compound  case  theory  remark  result
adsorbate-free Cu(111)  Cl atom (in Cl4Ta; bonded to Ta) of the adsorbed product of the step TaCl5 → TaCl4* + Cl*, coverage 1.14 per nm²  PBEsol ΔSCF on r2SCAN+rVV10 geometries  its lab check passed, but had no case like this; the product may have lower forms  core-level Cl 2p3/2 binding energy (from the Fermi level, calibrated to one measured line) 198.69 eV
a Ge vacancy near the interface of SiO2 on Si0.75Ge0.25(110) strained to Si  2.8 Å into the Si0.75Ge0.25 from interface 1, at a site bonded to 4 Si  r2SCAN  one site in one model; a nearby site is lower; a lower state of another sort isn't counted; includes a wider rearrangement of the stack; not converged with the cell's size; the same calculation in HSE06 missed its lab check  effective correlation energy U (charge 0) 0.80 eV; effective correlation energy U (charge -1) 0.41 eV
hydroxylated bixbyite Y2O3(111), with 3.1 bridging OH per nm², after replacing 0.5 OH per nm² by Br  1.94 nm² cell  r2SCAN+rVV10  from a provisional projection  mean ICOHP of the intact back bonds to O before the modification (surface Y bonded to 1 Br of the added atoms) -3.66 eV; mean ICOHP of the intact back bonds to O after the modification (surface Y bonded to 1 Br of the added atoms) -3.74 eV
reaction Ni(EtCp)2(g) + 37 O3(g) → Ni(s) + 14 CO2(g) + 37 O2(g) + 9 H2O(g)  -  optB88-vdW//rev-vdW-DF2  this method missed its lab check, putting depositions too far uphill  electronic reaction energy -127.55 eV; reaction free energy with each gas at 1 bar (200 °C) -141.98 eV; reaction free energy with each gas at 1 bar (300 °C) -145.13 eV; reaction free energy with each gas at 1 bar (400 °C) -148.19 eV